According to r2SCAN, As substituting for Si at the (131) twin boundary in C54 TiSi2 (substituting for Si 0.4 Å from the boundary plane, one solute atom per 0.73 nm², with a the shortest axis and c the longest) (remark: not checked against measurements) has an energy of the segregated solute minus that of the solute on a substitutional site in bulk TiSi2 of -0.02 eV.

At the r2SCAN+rVV10 level, Ti substituting for Si at the coincidence interface of C54 TiSi2(001) with two sheets of graphene (substituting for Si 0.8 Å from the interface plane, one antisite atom per 0.59 nm², matched at 1:4 surface cells, rotated by 0.1°, graphene strained by -2.8% and -3.4%, with a the shortest axis and c the longest) (remark: not checked against measurements; an idealized interface, with no sites tried inside the graphene) shows an energy of the segregated solute minus that of the solute on a substitutional site in bulk TiSi2 of -1.24 eV.

According to r2SCAN, Al substituting for Ti at the coincidence interface of C54 TiSi2(001) with Si-terminated 3C-SiC(111) (substituting for Ti 1.1 Å from the interface plane, one solute atom per 0.59 nm², matched at 3:7 surface cells, rotated by 10.7°, SiC strained by 1.6% and 1%, with a the shortest axis and c the longest) (remark: not checked against measurements; an idealized interface, with no sites tried inside the SiC) has an energy of the segregated solute minus that of the solute on a substitutional site in bulk TiSi2 of -1.17 eV.

At the r2SCAN level, S substituting for Ti at the metastable form of the coincidence interface of C54 TiSi2(001) with N-terminated TiN(111) (one solute atom per 1.38 nm², matched at 7:19 surface cells, rotated by 4.2°, TiN strained by -3.1% and -3.6%, with a the shortest axis and c the longest) (remark: not checked against measurements; an idealized interface, with no sites tried inside the TiN; the clean interface may be only metastable; the solute relaxes over 1 Å off that site) shows a ΔE_seg for the lowest-energy segregation site, bulk TiSi2 substitutional reference (negative = attractive) of -2.56 eV.

According to r2SCAN, S substituting for Si at the coincidence interface of C54 TiSi2(001) with Ta-terminated WC-type TaN(0001) (substituting on the most open Si site, one solute atom per 1.38 nm², matched at 7:19 surface cells, rotated by 4.2°, TaN strained by -1.2% and -1.8%, with a the shortest axis and c the longest) (remark: not checked against measurements; an idealized interface, with no sites tried inside the TaN; the host has moments that may be an artifact) has an energy of the segregated solute minus that of the solute on a substitutional site in bulk TiSi2 of -0.42 eV.

According to r2SCAN, P substituting for Si at the coincidence interface of C54 TiSi2(001) with Ru(0001) (substituting on the most open Si site, one solute atom per 0.79 nm², matched at 1:3 surface cells, rotated by 29.9°, Ru strained by 2% and 1.4%, with a the shortest axis and c the longest) (remark: not checked against measurements; an idealized interface, with no sites tried inside the Ru) has an energy of the segregated solute minus that of the solute on a substitutional site in bulk TiSi2 of -0.07 eV.

At the RPBE level, Cl substituting for Ti at the coincidence interface of C54 TiSi2(001) with bcc Ta(110) (one solute atom per 1.18 nm², matched at 6:15 surface cells, rotated by 10.7°, Ta strained by 1.6% and 0.2%, with a the shortest axis and c the longest) (remark: not checked against measurements; an idealized interface, with no sites tried inside the Ta) shows a ΔE_seg for the lowest-energy segregation site, bulk TiSi2 substitutional reference (negative = attractive) of -3.44 eV.

According to r2SCAN, S substituting for Ti at the metastable form of the coincidence interface of C54 TiSi2(001) with N-terminated wurtzite AlN(000-1) (substituting on the most compressed Ti site, one solute atom per 0.79 nm², matched at 4:9 surface cells, rotated by 0.1°, AlN strained by 2.5% and 1.9%, with a the shortest axis and c the longest) (remark: not checked against measurements; an idealized interface, with no sites tried inside the AlN; the clean interface may be only metastable; the solute relaxes over 1 Å off that site) has an energy of the segregated solute minus that of the solute on a substitutional site in bulk TiSi2 of -2.05 eV.